Computed values

compound; space group; system; method; remark; defect formation energy [eV]
Ba3Hf2VO9; No. 164; Va_Hf^{×}, pure-element reservoirs, 30-atom supercell; HSE06; doubtful: it includes the strain energy of another functional's geometry; 13.7
SrCuGaN; No. 129; N_Ga^{×}, pure-element reservoirs, 32-atom supercell; r2SCAN+SOC; doubtful: it includes the strain energy of another functional's geometry; 1.8
Ca2Rh; No. 140; Vac_Ca^{×}, 24-atom supercell, Ca-rich conditions; PBEsol; -; 2.1
In2Ga2Al3As7; No. 8; Vac_As^{×} (site 2 of 7), pure-element reservoirs, 56-atom supercell; r2SCAN+D3(BJ); doubtful; 2.5
CuAl7; No. 1; Vac_Cu^{×}, 32-atom supercell, Cu-rich conditions; SevenNet-0 (machine-learned potential); -; 0.6
SrYAgSTe2; Cmcm; neutral Ag-on-Y antisite, 36-atom cell, from the pure elements; r2SCAN+D3(BJ)-ATM; -; 5.7
W3MoSe2Te6; P-6m2; neutral Se-on-Te antisite (site 1 of 3), 36-atom cell, from the pure elements; vdW-DF3-opt2; doubtful: it includes the strain energy of another functional's geometry; -0.8
In5AlAs6; No. 157; Vac_As^{×} (site 1 of 3), pure-element reservoirs, 36-atom supercell; PBEsol; doubtful; 2.5
Mg4IrPdIn2; No. 187; Vac_Ir^{×}, pure-element reservoirs, 32-atom supercell; PBEsol; -; 1.6
TaMoS2Se2; No. 26; Vac_S^{×} (next to 1 Mo and 2 Ta), pure-element reservoirs, 24-atom supercell; HSE06+D3(BJ); doubtful: it includes the strain energy of another functional's geometry; 3.8
LaCu2Zn10; No. 2; O_i^{×}, pure-element reservoirs, 26-atom supercell; r2SCAN; -; -2.5
Zr6RuBi2; No. 157; Ru_Bi^{×}, pure-element reservoirs, 27-atom supercell; SevenNet-l3i5 (machine-learned potential); -; 0.7